Simulation summary

The reaction Ge2H6(g) + Cl* → GeH3* + GeH3Cl(g) (exchange with a surface group; the two bonds swap partners) at a surface Ge atom next to Si on Cl-covered Si(001)-2×1 (2.36 nm² cell) was studied in rev-vdW-DF2//r²SCAN+rVV10 (remark: not checked against measurements), where its pre-reaction adsorption energy, negative when bound equals -0.22 eV, its reaction energy ΔE, separated reactants → separated products equals -0.28 eV and its product-complex energy relative to the separated reactants (products adsorbed, not yet desorbed) equals -0.14 eV.

Within HSE06-D3(BJ)//r²SCAN+rVV10, the reaction CBr4(g) → CBr3* + Br* (dissociative adsorption; CBr3 goes to the As atom and Br to the Al atom) at two bonded surface atoms (bare Al and bare As) on clean (110) surface of AlAs (1.36 nm² cell) (remark: not checked against measurements) is found to have a pre-reaction adsorption energy, negative when bound of -0.96 eV and an E(product) − E(separated reactants) of -3.04 eV.

The reaction O-Hf(MeCp)2(OMe)* + NH3 → O-Hf(MeCp)2(NH2)* + MeOH (co-reactant's ligand exchange; following O-H* + Hf(MeCp)2Me(OMe) → O-Hf(MeCp)2(OMe)* + CH4; the grafted Hf is bonded to one O of the surface) on low-cristobalite SiO$_2$(101) with 4.9 single silanol groups per square nanometre (1.63 nm² cell) was studied in r²SCAN+rVV10 (remark: not checked against measurements), where its pre-reaction adsorption energy, negative when bound equals -0.51 eV, its reaction energy ΔE, separated reactants → separated products equals 0.78 eV, its overall reaction energy at the best site found, separated reactants to separated products equals 0.70 eV, its product-complex energy relative to the separated reactants (products adsorbed, not yet desorbed) equals 0.17 eV and its energy needed to release the adsorbed product into the gas phase equals 0.61 eV.

The etch step (*Si)GeH2Cl + HF(g) → *SiH + GeH2ClF(g) (HF breaking the last Ge-Si back bond) on hydrogen-terminated silicon (111) with one Si-H bond per top-layer atom (1.15 nm² cell) was studied in r²SCAN+rVV10 (remark: not checked against measurements), where its initial-state adsorption energy E$_{ad}$ (negative for binding) equals -0.32 eV, its overall reaction energy (isolated reactants to isolated products) equals -0.05 eV, its adsorbed product complex energy with respect to the isolated reactants equals -0.22 eV and its energy required to desorb the volatile reaction product equals 0.17 eV.

The etch step PF3(g) → F (on 1 In and 1 Zn) + PF2 (on 1 O) (PF3 breaking its P-F bond) on unterminated a-InGaZnO$_4$ slab (1.16 nm² cell) was studied in rev-vdW-DF2//r²SCAN+rVV10 (remark: not checked against measurements; one patch of a glass that a learned potential made), where its initial-state adsorption energy E$_{ad}$ (negative for binding) equals -0.56 eV and its energy change on forming the product from the separated reactants equals -1.20 eV.

The etch step (*N)(*O)2SiF + HF(g) → (*O)2SiF2 + *NH (HF breaking the Si-N back bond, with a neighbouring group of the surface as the proton's relay) on amorphous Si2N2O with 1.7 NH2, 3.4 OH and 3.4 NH per nm² (at the Si that starts bonded to F at 1.59, O at 1.62, O at 1.62 and N at 1.70 Å, whose 1.70 Å bond breaks, 1.18 nm² cell) was studied in rev-vdW-DF2//r²SCAN+rVV10 (remark: not checked against measurements; one patch of a glass that a learned potential made; one site of one small amorphous model; the surface is metastable, as it has a lower form), where its initial-state adsorption energy E$_{ad}$ (negative for binding) equals -0.54 eV.

Within HSE06-D3(BJ)//r²SCAN+rVV10 with a ωB97M-V cluster correction, the reaction H2Se(g) → SeH* + H* (dissociative adsorption) at two bonded surface atoms (bare Ge and bare Ge) on Ge(110) surface with all other surface sites capped by H (1.36 nm² cell) (remark: not checked against measurements) is found to have a pre-reaction adsorption energy, negative when bound of -0.78 eV and an E(product) − E(separated reactants) of -2.14 eV.

Within HSE06-D3(BJ)//r²SCAN+rVV10, the ligand transfer F* + SiCl4 → Cl* + SiFCl3, which hands Cl to a top Hf atom (originally bonded to 5 F and 1 O) on amorphous HfO2 with 6.7 F per nm² (1.19 nm² cell) (remark: not checked against measurements; one patch of a glass that a learned potential made; the surface is metastable, as it has a lower form) is found to have a binding energy of the reactant on the surface before reaction (negative if bound) of -0.75 eV, an overall reaction energy, separated reactants to separated products of -0.30 eV, a final-state energy before desorption, relative to the separated reactants of -0.67 eV and an energy of the desorbed gaseous product relative to its adsorbed state of 0.37 eV.

The etch step (*C)3SiH + HCl(g) → (*C)3SiCl + H2(g) (HCl replacing H) on 4H-SiC(0001) surface with each topmost Si atom terminated by one H atom (0.98 nm² cell) was studied in HSE06-D3(BJ)//r²SCAN+rVV10 with a ωB97M-V cluster correction (remark: not checked against measurements; on the hexagonally stacked one of this polytype's two terraces), where its initial-state adsorption energy E$_{ad}$ (negative for binding) equals -0.13 eV, its overall reaction energy (isolated reactants to isolated products) equals -0.98 eV, its adsorbed product complex energy with respect to the isolated reactants equals -1.03 eV and its energy required to desorb the volatile reaction product equals 0.05 eV.

The reaction O-H* + Zr(NMe2)4 → O-Zr(NMe2)3* + HNMe2 (first ligand exchange) on hydroxylated α-Al2O3(0001), with 15.3 bridging OH per nm² (1.37 nm² cell) was studied in ωB97M-V//r²SCAN+rVV10 (remark: not checked against measurements), where its pre-reaction adsorption energy, negative when bound equals -1.40 eV, its reaction energy ΔE, separated reactants → separated products equals -2.27 eV and its product-complex energy relative to the separated reactants (products adsorbed, not yet desorbed) equals -2.21 eV.

Within r²SCAN+rVV10, the reaction GeH4(g) → GeH3* + H* (dissociative adsorption) at the two atoms of one dimer (bare Si and bare Si) on clean Si(001)-2×1, with one Sn atom in the nearest like top site that isn't bonded to the site (2.36 nm² cell) (remark: not checked against measurements) is found to have a pre-reaction adsorption energy, negative when bound of -0.41 eV and an E(product) − E(separated reactants) of -2.34 eV.

The etch step (*N)2(*NH)SiF + HCl(g) → (*N)2SiClF···*NH2 (HCl adding across the Si-N back bond (to *NH)) on β-Si$_3$N$_4$(0001) with a mixed termination of 6.0 NH and 6.0 F per nm² (1.50 nm² cell) was studied in RPBE//r²SCAN+rVV10 (remark: not checked against measurements), where its initial-state adsorption energy E$_{ad}$ (negative for binding) equals 0.07 eV and its energy change on forming the product from the separated reactants equals 1.40 eV.

Within rev-vdW-DF2//r²SCAN+rVV10, the reaction SiH4(g) + H* → SiH3* + H2(g) (exchange with a surface group; the molecule's H atom bonds to the surface group's H atom, and the rest of the molecule stays on the surface) at a surface Al atom on H-covered AlN(0001) (H on three top atoms in four, 1.00 nm² cell) (remark: not checked against measurements) is found to have a pre-reaction adsorption energy, negative when bound of -0.84 eV, a reaction energy ΔE, separated reactants → separated products of -0.39 eV, a product-complex energy relative to the separated reactants (products adsorbed, not yet desorbed) of -0.73 eV and an energy needed to release the adsorbed product into the gas phase of 0.34 eV.

Within HSE06-D3(BJ)//r²SCAN+rVV10, the etch step ClF3(g) → ClF2 (on 1 O) + F (on 1 Ti) (ClF3 breaking its Cl-F bond) on bare rutile TiO2(110) (1.15 nm² cell) (remark: not checked against measurements; sensitive to the slab's thickness) is found to have a binding energy of the reactant on the surface before reaction (negative if bound) of -0.71 eV and an energy of the product relative to the separated reactants of -1.79 eV.

The reaction B(C2H5)3(g) → B(C2H5)2* + C2H5* (dissociative adsorption; B(C2H5)2 goes to the N atom and C2H5 to the In atom) at two bonded surface atoms (bare In and bare N) on clean InN(10-10) (1.61 nm² cell) was studied in r²SCAN+rVV10 (remark: not checked against measurements), where its pre-reaction adsorption energy, negative when bound equals -1.88 eV and its E(product) − E(separated reactants) equals -2.91 eV.

Within HSE06-D3(BJ)//r²SCAN+rVV10, the etch step *InF + F2(g) → *InF-F + F (on 1 P) (F2 splitting its F-F bond; once the site has reacted with 1 F2) on bare InP(110) (1.47 nm² cell) (remark: not checked against measurements) is found to have a binding energy of the reactant on the surface before reaction (negative if bound) of -0.01 eV and an energy of the product relative to the separated reactants of -5.73 eV.

Within rev-vdW-DF2//r²SCAN+rVV10, the reaction TiCl4 → TiCl3* + Cl* (dissociative adsorption) on (0001) face of ruthenium with 0.25 monolayer of atomic oxygen in a (2×2) superstructure on threefold hcp sites (1.01 nm² cell) (remark: not checked against measurements) is found to have a pre-reaction adsorption energy, negative when bound of -2.35 eV, an E(product) − E(separated reactants) of -2.16 eV and a reaction energy at the most stable site found, from separated reactants to product of -2.45 eV.

Within rev-vdW-DF2//r²SCAN+rVV10, the ligand transfer F* + SiCl4 → Cl* + SiFCl3, which hands Cl to a top In atom (originally bonded to 6 F) on InF3(01-12) (1.17 nm² cell) (remark: not checked against measurements) is found to have a binding energy of the reactant on the surface before reaction (negative if bound) of -0.34 eV, an overall reaction energy, separated reactants to separated products of -0.83 eV, a final-state energy before desorption, relative to the separated reactants of -0.91 eV and an energy of the desorbed gaseous product relative to its adsorbed state of 0.08 eV.

The ligand transfer O* + BF3 → O-BF2* + F*, which hands F to a top Zn atom (originally bonded to 3 O) on clean (10$\bar{1}$0)-oriented slab of wurtzite ZnO (1.34 nm² cell) was studied in r²SCAN+rVV10 (remark: not checked against measurements), where its binding energy of the reactant on the surface before reaction (negative if bound) equals -1.90 eV and its energy of the product relative to the separated reactants equals -1.51 eV.

The ligand transfer F* + BCl3 → Cl* + BFCl2, which hands Cl to a top Al atom (originally bonded to 6 F; already with 1 Cl in place of as many F) on alpha-AlF$_3$ (01$\bar{1}$2), 6-fold coordinated site (1.92 nm² cell) was studied in rev-vdW-DF2//r²SCAN+rVV10 (remark: not checked against measurements), where its binding energy of the reactant on the surface before reaction (negative if bound) equals -0.78 eV.

Within RPBE//r²SCAN+rVV10, the ligand transfer F* + Si(CH3)4 → CH3* + SiF(CH3)3, which hands CH3 to a top Hf atom (originally bonded to 6 F) on a-HfF$_4$ (1.39 nm² cell) (remark: not checked against measurements; one site of one small amorphous model) is found to have a binding energy of the reactant on the surface before reaction (negative if bound) of 0.34 eV, an overall reaction energy, separated reactants to separated products of 0.82 eV, a final-state energy before desorption, relative to the separated reactants of 0.95 eV and an energy of the desorbed gaseous product relative to its adsorbed state of -0.13 eV.